DFT results

Task: estimate the r2SCAN+rVV10 result for the reaction BuSH → SH* + C4H9* (BuSH = butanethiol) on clean Cu(100) (in-plane cell area 1.01 nm²).
Answer: Bader net atomic charge of the reacting Cu at the saddle point 0.06 e, Bader net atomic charge of the reacting C at the saddle point -0.06 e and Bader net atomic charge of the reacting S at the saddle point -0.39 e

Task: estimate the r2SCAN+rVV10 result for the reaction OH* + EtOH → OEt* + H2O (EtOH = ethanol) on Cu₂O(100) slab with 5.6 bridge-bonded OH per nm² (native Cu oxide model) (in-plane cell area 1.43 nm²).
Answer: Bader net atomic charge of the reacting Cu at the saddle point 0.48 e and Bader net atomic charge of the reacting H at the saddle point 0.64 e